Formula  Symmetry  System  Functional  Remark  Work function [eV]
HfTiSe3Te  Pm  sheet, 1 layer  r2SCAN+D3(BJ)  doubtful  5.12